First-principles data

r2SCAN with semicore states gives a Ga atom (bonded to 4 O at 1.83 to 1.94 Å) in amorphous InGaZnO4 with a low mass density of 5.53 g cm⁻³ (defect-free, quenched sample 3) (remark: such values missed their lab check; a learned potential made the glass) a nuclear quadrupole coupling constant C_Q of ⁷¹Ga of 24.2 MHz.